Simulation summary

Task: estimate the DD-PBE0 on HSE06 geometries result for a nearest-neighbor Ta_Hf–Sc_Hf pair in ordered Hf₀.₅Zr₀.₅O₂ (Pc, No. 7) (polar orthorhombic phase, Hf and Zr in alternate (001) planes, charge +1, spin 1/2, about C1 symmetry, nucleus: Sc with 7 O at 2.11 to 2.42 Å, part of the defect, 2.16 Å from the atom with the most spin) (remark: not checked against measurements).
Answer: quadrupole coupling eQVzz/h of ⁴⁵Sc -13.0 MHz

Q: What does HSE06 give for In on Hf's site next to Sc on Hf's site in monoclinic HfO2 (P21/c) (charge -1, spin 1/2, about C1 symmetry, nucleus: Sc with 7 O at 2.09 to 2.26 Å, part of the defect, 2.1 Å from the atom with the most spin) (remark: not checked against measurements; a lower, rearranged state exists)?
A: The quadrupole coupling eQVzz/h of ⁴⁵Sc is -14.1 MHz and the field-gradient asymmetry η is 0.75.

Q: What does r²SCAN on HSE06 geometries give for Sc on Mg's site next to a vacancy of Mg in MgO (Fm-3m) (charge 0, spin 1/2, about Cs symmetry, nucleus: Sc with 6 O at 2.03 to 2.18 Å, part of the defect, 4.59 Å from the atom with the most spin) (remark: not checked against measurements; HSE06, which gave the structure, may spread the hole too far)?
A: The quadrupole coupling eQVzz/h of ⁴⁵Sc is 8.84 MHz.

Q: What does PBEsol on HSE06 geometries give for a complex of vanadium at the Si position and Sc at the Si position in 4H-SiC (4H polytype, charge +1, spin 1/2, on the quasi-cubic site of Si and the quasi-cubic site of Si, about C1 symmetry, nucleus: Sc with 5 C at 2.08 to 2.94 Å, part of the defect, 2.17 Å from the atom with the most spin) (remark: not checked against measurements)?
A: The quadrupole coupling eQVzz/h of ⁴⁵Sc is -6.80 MHz.

Q: What does r²SCAN on HSE06 geometries give for a nearest-neighbor Nᵢ–Sc_Al pair in AlN (charge +2, spin 1/2, about Cs symmetry, nucleus: Sc with 6 N at 2.00 to 2.34 Å, part of the defect, 2.33 Å from the atom with the most spin) (remark: not checked against measurements)?
A: The quadrupole coupling eQVzz/h of ⁴⁵Sc is -44.8 MHz.